First-principles data

According to r2SCAN on HSE06 geometries, Pt on Si's site next to interstitial O in diamond cubic Si (space group Fd-3m) (charge -1, spin 1/2, about Cs symmetry, nucleus: Si with 1 Pt at 2.34 Å and 3 Si at 2.34 to 2.36 Å, 2.34 Å from the atom with the most spin, mean of 2 alike) (remark: sensitive to the k-mesh) has a N↑ − N↓ in the atom's Voronoi cell of 0.148 electrons.